Ag4LiI5 (R-3m); PET-OMat-S (machine-learned potential) (remark: without LO-TO splitting); top zone-centre optical mode: 233 1/cm